Calculated properties

CoCuO3 [R-3], neutral Co vacancy, 40-atom cell by DFT (PBEsol) → average DOS within approximately ±0.4 eV of the Fermi level 0.813 states/eV per atom, spin polarisation near the Fermi level -4.21 %, M_tot per cell 2.866 μB, largest on-site spin moment 0.478 μB
Ca4CoNiO6 [C2/m] by DFT (PBEsol) → mean bond length at the Ni site for 4-fold coordination 1.876 Å, mean bond length at the Co site for 4-fold coordination 1.861 Å
tetragonal Hf₄Se [I4̄2d, tetragonal] by MACE-MPA-0 (machine-learned potential) → mean atomic volume 21.2 Å³ per atom
ScIn2Se4 [R-3m] by HSE06+D3(BJ) → computed energy gap 0.00 eV
tetragonal Al₂Sc₉Zr [P4/mmm, tetragonal], Ga incorporated on the Al sublattice, on 1 of 4 sublattice sites by DFT-LDA → average DOS within approximately ±0.4 eV of the Fermi level 1.346 states/eV per atom
rhombohedral cadmium metatitanate by HSE06 hybrid DFT (remark: doubtful: two programs disagree under PBEsol) → heat of formation -2.43 eV atom⁻¹ [observed: formation enthalpy -1186.6 kJ/mol (hexagonal, 298 K)]
rhombohedral O₈SrTi₄ [R3̄m, rhombohedral], Mn incorporated on the Ti sublattice (site 1 of 2), on 1 of 8 sublattice sites by r²SCAN+rVV10 (remark: doubtful: the cells may be in different spin or electronic states, so their differences needn't come from the stated change) → ΔE_sub 2.09 eV
(001)-oriented monoclinic Ag₅AuY₆ surface [P2/m, monoclinic], slab thickness = 22.8 Å by r2SCAN meta-GGA → nearest-neighbor distance averaged over all atoms 3.050 Å, distance between the top and bottom atomic planes of the slab 20.54 Å, shortest interatomic contact 2.985 Å
(100)-oriented tetragonal SSe₄Sn₅ surface [I4/mmm, tetragonal], slab thickness = 8.4 Å by DFT-LDA → ionization potential (IP) 4.79 eV
(101̄0)-oriented trigonal Al₄Fe₇Ga surface [P3̄m1, trigonal], slab thickness = 3.5 Å by HISS → magnetic moment 1.59 μB per atom
C-type lutetium disilicate, Cd incorporated on the Lu sublattice, on 1 of 6 sublattice sites by r2SCAN meta-GGA → M_tot per cell 1 μB, largest on-site spin moment 0.167 μB
trigonal Cd₂HgSeTe₂ [P3m1, trigonal], Zn incorporated on the Hg sublattice (next to 4 Te), 25% Zn-doped by HISS → computed largest energy gap near the Fermi level 0.651 eV, computed occupied-unoccupied gap 0.651 eV
tetragonal Ba₂Ga₇Mg [P4̄m2, tetragonal], La incorporated on the Ba sublattice, 10% La-doped by DFT (PBEsol) → average DOS within approximately ±0.4 eV of the Fermi level 0.299 states/eV per atom
hexagonal GaGe₅Mn₆Sc [P6̄m2, hexagonal], neutral Ge vacancy (site 1 of 4), 39-atom supercell, referenced to the pure elements by HSE06 hybrid DFT (remark: doubtful: it includes the strain energy of another functional's geometry) → energy of formation 1.25 eV
tetragonal Ba₂CuN₂ [I4/mmm, tetragonal], neutral interstitial B, 25-site supercell by r2SCAN meta-GGA → maximum atomic displacement in the host lattice 2.124 Å
RbNa2Bi [Pmmn], (010) surface, 10.8 Å film by HISS → ionization potential (IP) 3.01 eV
(101̄0)-oriented hexagonal In₃Pd₂PtY₃ surface [P6̄2m, hexagonal], slab thickness = 13.1 Å by HSE06 hybrid DFT (remark: doubtful: it includes the strain energy of another functional's geometry) → E_surf 1.33 J m-2
tetragonal AlMoN₂Ta₂ [P4/nmm, tetragonal], neutral antisite Mo on the Ta sublattice (site 1 of 2), 48-site supercell by r²SCAN+D3(BJ)-ATM+SOC → average DOS within approximately ±0.4 eV of the Fermi level 0.306 states/eV per atom
(010)-oriented monoclinic Br₂K surface [C2/m, monoclinic], slab thickness = 7.4 Å by DFT (PBEsol) → electron affinity 3.76 eV
tetragonal In₉Mg₂Sn [P4/mmm, tetragonal], Ca incorporated on the Mg sublattice, on 1 of 4 sublattice sites by r2SCAN meta-GGA → ΔE_sub -1.24 eV
tetragonal Fe₆Ni₄PdPt [P4mm, tetragonal] by DFT (PBEsol) → heat of formation -0.04 eV atom⁻¹
triclinic AuNaPbTe₂ [P1̄, triclinic], neutral native Pb interstitial, 30-site supercell by r2SCAN meta-GGA → maximum atomic displacement in the host lattice 2.243 Å
tetragonal Cr₃N₇Ti₄ [I4mm, tetragonal] by SevenNet-l3i5 (machine-learned potential) (remark: not the ground state) → C44 75.93 GPa, polycrystalline Poisson's ratio ν (Hill average) 0.320
trigonal Bi₂O₆Sr [P3̄1m, trigonal], Ge incorporated on the Bi sublattice, on 1 of 6 sublattice sites by CAM-B3LYP → M_tot per cell 1 μB, largest on-site spin moment 0.166 μB